Simulation summary

orthorhombic ZnGa2S2Se2 (No. 35) | SevenNet-0+D3(BJ) (machine-learned potential) | E_f -0.73 eV atom⁻¹